Calculated properties

- SnGaAl<sub>3</sub>As<sub>2</sub>Se in Cm: HSE06 hybrid DFT Ga–neighbour distance averaged over the 4 closest atoms 2.550 Å, Al–neighbour distance averaged over the 4 closest atoms 2.525 Å